Computed values

Ti2S3Te in No. 156 by rVV10 -> density of states within about 0.2 eV of the Fermi level 0.401 states/eV per atom, shear modulus (Hill average) 22.63 GPa, Young's modulus (Hill average) 56.87 GPa, elastic constant C11 112.1 GPa, elastic constant C12 28.96 GPa, elastic constant C13 14.04 GPa
Cd2Al in No. 65, in the unit cell of Zn2Al by r2SCAN+rVV10 -> density of states within about 0.2 eV of the Fermi level 0.272 states/eV per atom
Zr2PdSi2 in Immm by mBEEF -> density of states within about 0.2 eV of the Fermi level 0.575 states/eV per atom
ZrTiCu in No. 129 by LDA -> density of states within about 0.2 eV of the Fermi level 0.718 states/eV per atom
MgZr2Al in No. 123 by HSE06 -> density of states within about 0.2 eV of the Fermi level 0.747 states/eV per atom, mean Fermi velocity 3.491 10⁵ m/s
TaNb2MoP4 in P3m1 by LDA (VWN) -> density of states within about 0.2 eV of the Fermi level 0.341 states/eV per atom
NbRu2Cu in No. 123 by TPSS -> density of states within about 0.2 eV of the Fermi level 0.997 states/eV per atom, mean Fermi velocity 3.207 10⁵ m/s
Mn3FeNi2 in No. 123, biaxially strained by -1.5% in the (110) plane by PBEsol -> density of states within about 0.2 eV of the Fermi level 0.981 states/eV per atom, spin polarisation near the Fermi level 7.67 %, largest spin moment on one atom 3.328 μB, energy relative to the unstrained cell 5.998 meV/atom, mean in-plane stress, positive in tension -5.665 GPa
LiRhTe2 in No. 164 by PBEsol -> density of states within about 0.2 eV of the Fermi level 0.313 states/eV per atom, mean Fermi velocity 3.892 10⁵ m/s, shear modulus (Hill average) 33.46 GPa, Young's modulus (Hill average) 83.58 GPa, elastic constant C11 137.1 GPa, elastic constant C12 55.50 GPa
CaPtP in No. 109 by optB88-vdW -> density of states within about 0.2 eV of the Fermi level 0.327 states/eV per atom
MgSn5 in No. 189, under uniaxial strain of +2.25% in the [0001] direction, other dimensions fixed by PBEsol -> density of states within about 0.2 eV of the Fermi level 0.505 states/eV per atom, uniaxial stress, positive in tension 1.793 GPa
Ti2Mo2C3 in C2/m, on the lattice of Ti2Cr2C3 by HISS -> density of states within about 0.2 eV of the Fermi level 0.252 states/eV per atom
CoSi in No. 71, in the unit cell of RuSi by HSE06 -> density of states within about 0.2 eV of the Fermi level 0.264 states/eV per atom, spin polarisation near the Fermi level 20.85 %, largest spin moment on one atom 1.550 μB
AuCdAs in No. 156 by PBEsol -> density of states within about 0.2 eV of the Fermi level 0.411 states/eV per atom, mean Fermi velocity 8.323 10⁵ m/s, elastic constant C11 86.38 GPa, elastic constant C12 76.37 GPa, elastic constant C13 65.36 GPa, elastic constant C33 74.41 GPa
V3TiC4 in Cmmm by HSE06 -> density of states within about 0.2 eV of the Fermi level 0.403 states/eV per atom
Zr2IrNi3 in No. 166 by HSE06 -> density of states within about 0.2 eV of the Fermi level 0.561 states/eV per atom, shear modulus (Hill average) 84.63 GPa, Young's modulus (Hill average) 222.5 GPa, elastic constant C11 325.2 GPa, elastic constant C12 147.1 GPa, elastic constant C13 147.1 GPa